tetragonal YCo₂Si₂ [I4/mmm, tetragonal]
functional: GGA-PBE
electronic density of states near the Fermi level (within about 0.2 eV): 0.540 states/eV per atom

body-centered cubic Au
functional: GGA-PBE
a-axis length: 3.316 Å
density: 17.95 g/cc
average nearest-neighbor distance: 2.871 Å
expt.: Au (Fm-3m): density = 19.3 g/cm³ (pure)